Simulation summary

crystal  space group  system  method  result
Fe2PdNi  I4/mmm  (100) surface, 7.2 Å film  r2SCAN meta-GGA  surface energy γ 2.21 J/m2
PdNiPtSi2  Pmc21  -  GGA-PBEsol  formation energy from the elements -0.57 eV atom⁻¹